Simulation summary

Calculations on the reaction SiH2Cl* → SiH2* + Cl* (decomposition of an adsorbed fragment; the group's Cl moves to a surface Si atom that is three or more bonds from its site, and its Si atom bonds to a surface Si atom that is two bonds from its site) at the two atoms of one dimer (Si-SiH2Cl and Si-Cl) on otherwise clean silicon(001)-2×1, strained by +3.0% in-plane (in-plane supercell area 2.51 nm²) with transition-state theory on r2SCAN+rVV10 (remark: this method missed its lab check on barriers; a bare dimer is flat rather than buckled in some state; on this stretched face a flat dimer may be lower; the path was followed in a higher electronic state) yield a log10 of the rate constant in s⁻¹ from an intermediate at 400 °C of 5.8, a log10 of the rate constant in s⁻¹ from an intermediate at 600 °C of 7.2, a log10 of the rate constant in s⁻¹ from an intermediate at 800 °C of 8.1 and a log10 of the rate constant in s⁻¹ from an intermediate at 1000 °C of 8.7.

With transition-state theory on RPBE//r2SCAN+rVV10, we obtain for the etch step (*O)3Si(CH3) + HF(g) + NH3(g) → (*O)3SiF + CH4(g) + NH3(g) (HF replacing CH3, with NH3 as the proton's relay) on a-SiO2 surface at a coverage of 4.1 Si-CH3 nm⁻² (Si site with initial Si-O bond lengths of 1.62, 1.64 and 1.67 Å and Si-C of 1.85 Å, cleavage of the 1.85 Å bond, 1.45 nm² surface cell) (remark: r2SCAN+rVV10 missed its lab check on barriers; a lower path may exist; may include the release of crowding strain; one patch of a glass that a learned potential made; one site of one small amorphous model) a log base 10 of the per-second reaction rate constant of the adsorbed species at 25 °C of -28.3, a log base 10 of the per-second reaction rate constant of the adsorbed species at 250 °C of -11.4 and a log base 10 of the per-second reaction rate constant of the adsorbed species at 600 °C of -2.4.

Calculations on the reaction CH3* + H* → CH4(g) (recombinative desorption) at two neighbouring top atoms (Si-CH3 and Ge-H) on Si(111) surface with all other surface sites capped by H (in-plane supercell area 1.15 nm²) with transition-state theory on RPBE//r2SCAN+rVV10 (remark: r2SCAN+rVV10 missed its lab check on barriers; a state with two lone dangling bonds may have a lower, spin-polarized form) yield a base-10 logarithm of the barrier-crossing rate constant in s⁻¹ at 400 °C of -6.0, a base-10 logarithm of the barrier-crossing rate constant in s⁻¹ at 600 °C of -1.6, a base-10 logarithm of the barrier-crossing rate constant in s⁻¹ at 800 °C of 1.2 and a base-10 logarithm of the barrier-crossing rate constant in s⁻¹ at 1000 °C of 3.1.